Computed values

| crystal | case | theory | remark | thermodynamic transition level ε(+2/+1) relative to the Si valence band maximum [eV] |
|---|---|---|---|---|
| normal Si–Si bond plus 2 extra Cl atoms near the interface of SiO2 with Si(001) (model 2) | d_int = 1.9 Å (in Si, from interface #1) | TASK | one site in one model; one charge is only metastable; the defect moves or rebonds away from this site; its rebonding leaves an atom further out short of a bond; the same calculation in HSE06 missed its lab check | -0.58 |